Calculated properties

1. pristine Si(100) in the p(2×2) asymmetric-dimer structure, one impact of a neutral 75 eV Ar atom, incident perpendicular to a 0 K slab, targeted 0.1 Å from the uppermost Si atom, undeflected path passing 0.10 Å from a top Si atom and 1.82 Å from one 1.4 Å below the top, depths positive below and negative above the uppermost host atom: r2SCAN molecular dynamics (remark: one trajectory, not a mean) Ek(slab) after 0.7 fs 0.00 eV, Ek(slab) after 4.1 fs 0.00 eV, Ek(slab) after 7.5 fs 0.01 eV, Ek(slab) after 11 fs 0.11 eV, Ek(slab) after 14.7 fs 5.50 eV, Ek(slab) after 16.4 fs 24.39 eV